Within DFT (r2SCAN), CaZnF4 in I41/amd is found to have an average Bader charge of Ca of 1.71 e, an average Bader charge of Zn of 1.47 e and an average Bader charge of F of -0.80 e. Within DFT (r2SCAN), Ac2Zr2O7 in Fd-3m is found to have an average Bader charge of Ac of 2.28 e, an average Bader charge of Zr of 2.69 e and an average Bader charge of O of -1.42 e. C15H14Cl2CuN6O2 in P-1 was studied in r2SCAN+rVV10, where its average Bader charge of Cu equals 1.05 e, its average Bader charge of C equals 0.16 e, its average Bader charge of O equals -0.67 e, its average Bader charge of N equals -0.34 e, its average Bader charge of H equals 0.08 e and its average Bader charge of Cl equals -0.60 e. KCdSbSe3 in P21/m was studied in r2SCAN+rVV10, where its average Bader charge of K equals 0.82 e, its average Bader charge of Cd equals 0.72 e, its average Bader charge of Sb equals 1.04 e and its average Bader charge of Se equals -0.86 e. Nb3N in Pnma was studied in DFT (r2SCAN), where its average Bader charge of Nb equals 0.59 e and its average Bader charge of N equals -1.78 e. C16H14N2O10 in P-1 was studied in r2SCAN+rVV10, where its average Bader charge of C equals 0.47 e, its average Bader charge of H equals 0.42 e, its average Bader charge of O equals -1.24 e and its average Bader charge of N equals -0.50 e. Ba2Pd2Sn in Fdd2 was studied in DFT (r2SCAN), where its average Bader charge of Ba equals 1.19 e, its average Bader charge of Pd equals -0.93 e and its average Bader charge of Sn equals -0.51 e. Ag2GaSbS4 in Pmn21 was studied in DFT (r2SCAN), where its average Bader charge of Ag equals 0.45 e, its average Bader charge of Ga equals 1.30 e, its average Bader charge of Sb equals 1.27 e and its average Bader charge of S equals -0.87 e. La6Ir2AsSe3 in C2/m was studied in r2SCAN+rVV10, where its average Bader charge of La equals 1.59 e, its average Bader charge of Ir equals -1.87 e, its average Bader charge of As equals -1.69 e and its average Bader charge of Se equals -1.36 e. Sn3BrF5 in P21/c was studied in DFT (r2SCAN), where its average Bader charge of Sn equals 1.56 e, its average Bader charge of Br equals -0.71 e and its average Bader charge of F equals -0.80 e. CaCoSi2 in P21/m was studied in DFT (r2SCAN), where its average Bader charge of Ca equals 1.34 e, its average Bader charge of Co equals -0.73 e and its average Bader charge of Si equals -0.31 e. LaZn in Pmma was studied in DFT (r2SCAN), where its average Bader charge of La equals 1.09 e and its average Bader charge of Zn equals -1.09 e.